Computed values

According to r2SCAN on HSE06 geometries, a N–As defect pair (N_C–As_C) in cubic diamond (C) (charge +1, spin 1/2, about Cs symmetry, nucleus: N with 2 C at 1.44 Å and 1 As at 1.71 Å, part of the defect, 2.05 Å from the atom with the most spin) has a ¹⁴N nuclear quadrupole coupling constant of -5.08 MHz and a Voronoi spin population of the atom of 0.160 electrons. At the ωB97X-D3(BJ) level, an intermediate of the gas-phase ligand exchange Pt(acac)2 + BCl3 → Pt(acac)Cl + BCl2OC(CH3)(CHC(CH3)(O)) (singlet, with both the old and the new bonds; acac: acetylacetonate) shows a length of the Pt–O bond that is cleaved in the reaction of 2.02 angstrom, a Pt–O Mayer BO (bond cleaved in the reaction) of 0.52, a length of the B–Cl bond that is cleaved in the reaction of 1.99 angstrom, a B–Cl Mayer BO (bond cleaved in the reaction) of 0.79, a distance between the Pt and Cl atoms that become bonded in the reaction of 2.30 angstrom and a Mayer bond order for the platinum–chlorine bond established in the course of the reaction of 0.61. According to rev-vdW-DF2, RuF5* → RuF4* + F* on Ru(0001) precovered with 7.9 CO/nm² (surface cell area 1.02 nm²) (remark: this method missed its lab check on clean surfaces' barriers) has a transition-state energy relative to the adsorbed reactant of 0.21 eV, a transition-state energy referenced to the vapor-phase reactant of -3.38 eV and a transition-state energy relative to that on the clean surface, both referenced to the gas phase of 0.76 eV. At the LAK with a full core hole on r2SCAN geometries level, an O atom (neighbours Zn at 1.94 Å (which has 4 O), Zn at 1.97 Å (4 O), In at 2.08 Å (5 O), Zn at 2.47 Å (5 O); 3.86 Å from the defect) at an O vacancy (charge +2; the missing O was bonded to 1 In and 3 Zn; nearest metals Zn at 1.9 Å, Zn at 2.1 Å, In at 2.5 Å, Zn at 2.6 Å and Zn at 3.1 Å) in amorphous In-Ga-Zn oxide (In:Ga:Zn = 2:1:3) (1 eV broadening, energy scale calibrated to ZnO's measured peak) (remark: not checked against measurements; a learned potential made the glass) shows an oxygen K-edge photoabsorption cross section at peak 1 of 3 of 0.75 Mb, an O K-edge absorption cross section at the 2nd of 3 peaks of 0.88 Mb and an O K-edge XAS peak height (absolute cross section, 3rd of 3 peaks) of 0.62 Mb. According to PBEsol ΔSCF on r2SCAN+rVV10 geometries, a surface Hf atom (bonded to 6 O, and to N of the adsorbate; 0.8 Å below the adsorbate-free surface's top heavy atom; one of 2 alike) beside intact adsorbed SiH2(NHtBu)2 on bare monoclinic-phase HfO2 (-111) substrate (adsorbed at an areal density of 0.76/nm²) (remark: its lab check passed, but had no case like this; at best metastable, as a reacted form is lower; less sure for a transition metal in a compound) has an EB(Hf 4f7/2) − EB(substrate Hf 4f7/2) of -0.04 eV. According to r2SCAN-D4//ωB97X-D3(BJ), the gas-phase dissociative electron attachment e⁻ + Hf(OMe)4(NMe3) → Hf(OMe)3(NMe3) + OCH3⁻ (remark: not checked against measurements) has a reaction threshold energy from thermochemistry at 0 K of 3.53 eV. According to binary-encounter-Bethe (BEB) theory on G0W0 levels//ωB97X-D3(BJ), gaseous WCl4(NH2) (name: amidotetrachlorotungsten) (remark: not checked against measurements) has a total EI cross section (10 eV) of 0.109 Å², a total EI cross section (12 eV) of 0.596 Å², a total EI cross section (15 eV) of 3.36 Å², a total EI cross section (20 eV) of 8.67 Å², a total EI cross section (30 eV) of 15.5 Å² and a total EI cross section (50 eV) of 20.7 Å². According to DFT (r2SCAN), substitutional Ti–V_Al pair diffusion along the Σ3 (111)[1-10] symmetric tilt grain boundary in CsCl-type IrAl (remark: not checked against measurements) has a [1-10] migration barrier of 1.80 eV, a [11-2] migration barrier of 1.80 eV, an excess migration barrier over bulk for the easiest direction of -1.88 eV and a migration barrier in the easiest direction minus the bulk's, plus the segregation energy of -1.01 eV. At the r2SCAN+rVV10//rev-vdW-DF2 level, the reaction HI* → H* + I* on Mo(321) precovered with 6.3 I per nm² (1.11 nm² cell) (remark: the same calculation in rev-vdW-DF2 missed its lab check on clean surfaces' barriers; any barrier to entering the layer is left out) shows a transition-state energy referenced to the vapor-phase reactant of -0.50 eV. According to PBEsol ΔSCF on r2SCAN+rVV10 geometries, an F atom (in F5W; bonded to W; F-W 1.88 Å) of the adsorbed product of the step S-H* + WF6 → S-WF5* + HF on zinc-blende ZnS(110), with one H2S for each top Zn, a third of them split into SH and H (coverage 0.82 per nm²) (remark: not checked against measurements; the surface is metastable, as it has a lower form; the product may have lower forms; less sure, as electrons probably drifted into a level that the hole pulls down) has a F 1s BE shift (reference: F attached to W in WF6 vapor) of -4.18 eV. According to RPBE on r2SCAN geometries, Zr migration by the vacancy mechanism in Ti2N [P42/mnm] (on Ti's site, paired with a vacancy of Ti, rich limits set by the pure elements or spontaneous vacancies, ignoring other compounds) (remark: the same calculation in r2SCAN missed its lab check; diffusion in real samples may be far faster) has an activation energy of diffusion with equilibrium vacancies, Ti-rich of 5.56 eV and an activation energy of diffusion with equilibrium vacancies, N-rich of 3.79 eV. At the LAK on r2SCAN geometries level, a Zn atom (bonded to 4 O; 3.91 Å from the defect) at interstitial H (charge -1; as H on metal; nearest metals In at 1.8 Å, In at 2.3 Å, Ga at 2.4 Å, Ga at 2.7 Å and Ga at 3.1 Å) in amorphous In-Ga-Zn oxide (In:Ga:Zn = 1:3:2) (remark: such values missed their lab check; a learned potential made the glass; usually not the lowest form at this charge; includes a lasting rearrangement of the glass; the sign means little, as η is near 1) shows a ⁶⁷Zn quadrupole coupling C_Q (eQV_zz/h) of -24.0 MHz.